Task: estimate the DFT-PBEsol result for the (110) surface of Ba2SrCa in P4mm (6.8 Å film).
Answer: surface formation energy 0.4 J m-2

Task: estimate the MACE-MPA-0 (machine-learned potential) result for the (110) surface of Zr3ZnIn2 in P4/mmm (4.4 Å film).
Answer: surface formation energy 1.3 J m-2

Task: estimate the MACE-MPA-0 (machine-learned potential) result for the (001) surface plane of HfZrCuSi4 in Cmcm, no. 63 (slab thickness = 9.1 Å).
Answer: surface formation energy 1.8 J m-2

Q: What does DFT-HSE06 give for the (11-20) surface plane of TaSn2 in P6_222, no. 180 (slab thickness = 6.2 Å) (remark: doubtful: it includes the strain energy of another functional's geometry)?
A: The surface formation energy is 1.3 J m-2.

Q: What does MACE-MPA-0 (machine-learned potential) give for the (010) surface plane of Sc5As4Se in Immm, no. 71 (slab thickness = 8.1 Å)?
A: The surface formation energy is 0.7 J m-2.

Q: What does DFT-r2SCAN give for the (110) surface plane of CoPtNi3 in I4mm, no. 107 (slab thickness = 5.5 Å) (remark: doubtful: it includes the strain energy of another functional's geometry)?
A: The surface formation energy is 2.2 J m-2.

Task: estimate the MS1 result for the (010) surface of ZrTi3N2 in Amm2 (6.9 Å film) (remark: doubtful: it includes the strain energy of another functional's geometry).
Answer: surface formation energy 2.2 J m-2

Q: What does DFT-r2SCAN give for the (11-20) surface plane of Hf4CN3 in P-3m1, no. 164 (slab thickness = 7.9 Å)?
A: The surface formation energy is 2.9 J m-2.

Q: What does HISS give for the (100) surface plane of cobalt phosphoselenide in P2_1/c, no. 14 (slab thickness = 5.5 Å) (remark: doubtful: it includes the strain energy of another functional's geometry)?
A: The surface formation energy is 0.8 J m-2.

Q: What does optB86b-vdW give for the (110) surface plane of ordered RhIn0.2Al0.8 in P4/mmm, no. 123 (slab thickness = 8.4 Å) (remark: doubtful: it includes the strain energy of another functional's geometry)?
A: The surface formation energy is 2.1 J m-2.

Task: estimate the SevenNet-0 (machine-learned potential) result for the (101) surface plane of Co2Pt3Cu in P4/mmm, no. 123 (slab thickness = 10.4 Å).
Answer: surface formation energy 1.9 J m-2

Task: estimate the DFT-r2SCAN result for the (110) surface of Ca3LaGe2 in Pmc21 (8.5 Å film).
Answer: surface formation energy 0.9 J m-2

Q: What does vdW-DF2 give for the (010) surface of Ag2HgSiSe3Te in Cm (8.3 Å film) (remark: doubtful: it includes the strain energy of another functional's geometry)?
A: The surface formation energy is 0.3 J m-2.

Task: estimate the DFT-r2SCAN result for the (11-20) surface plane of BaTaRhO6 in P312, no. 149 (slab thickness = 10.5 Å).
Answer: surface formation energy 0.6 J m-2

Task: estimate the DFT-r2SCAN result for the (101) surface plane of V5GaGe2 in I4/mcm, no. 140 (slab thickness = 4.3 Å).
Answer: surface formation energy 2.0 J m-2

Q: What does DFT-PBEsol give for the (100) surface plane of YPd3Au4 in I4/mmm, no. 139 (slab thickness = 8.1 Å)?
A: The surface formation energy is 1.4 J m-2.

Q: What does DFT-r2SCAN give for the (010) surface of GaAl2Sb3 in Cc (13.0 Å film)?
A: The surface formation energy is 0.6 J m-2.

Q: What does DFT-PBEsol give for the (010) surface of GeSi3C3Sn in Amm2 (17.2 Å film)?
A: The surface formation energy is 1.4 J m-2.

Q: What does DFT-r2SCAN give for the (110) surface plane of MgZrPtAg in F-43m, no. 216 (slab thickness = 7.0 Å)?
A: The surface formation energy is 1.3 J m-2.

Q: What does rMS-RPBEl give for the (100) surface plane of RuCo2Cu in I-4m2, no. 119 (slab thickness = 7.0 Å) (remark: doubtful: it includes the strain energy of another functional's geometry)?
A: The surface formation energy is 2.2 J m-2.

Q: What does DFT-r2SCAN give for the (110) surface of La5PSe4 in I4/mmm (9.0 Å film)?
A: The surface formation energy is 0.6 J m-2.

Task: estimate the LAK result for the (110) surface plane of lithium aluminum diselenide in I-42d, no. 122 (slab thickness = 4.1 Å) (remark: doubtful: it includes the strain energy of another functional's geometry).
Answer: surface formation energy 0.3 J m-2

Q: What does DFT-PBEsol give for the (001) surface plane of Sc3SiSe in P2_1/m, no. 11 (slab thickness = 15.1 Å)?
A: The surface formation energy is 0.9 J m-2.

Task: estimate the DFT-r2SCAN result for the (010) surface of SrCaO4 in C2/m (4.7 Å film).
Answer: surface formation energy 0.7 J m-2